Q: What does r2SCAN ΔSCF give for an O atom (neighbours Zn at 1.95 Å (which has 4 O), Zn at 1.96 Å (5 O), In at 2.21 Å (6 O), In at 2.28 Å (6 O)) in low-density amorphous InGaZnO4 (5.53 g/cm³) (defect-free, quenched sample 8) (remark: not checked against measurements; a learned potential made the glass)?
A: The O 1s XPS binding energy shift vs. the mean over O atoms in the defect-free film is -0.79 eV.